Calculated properties

Crystal; Space group; Theory; Calculated VBM–CBM gap [eV]
Ti1 W2; Fmmm; LDA; 0.0